DFT results

DFT (r2SCAN) run on orthorhombic Fr₂Tl₃InCl₆ (No. 38) (remark: doubtful: the cell and its end members may not have kept one structure) finished: ΔE_mix vs. I4/mmm FrTl₂Cl₃ and I4/mmm FrIn₂Cl₃ = -5.487 meV/atom
hybrid DFT (HSE06) run on orthorhombic FrTlInCl₃ (No. 65) (remark: doubtful: it includes the strain energy of another functional's geometry) finished: ΔE_mix vs. I4/mmm FrTl₂Cl₃ and I4/mmm FrIn₂Cl₃ = 0.514 meV/atom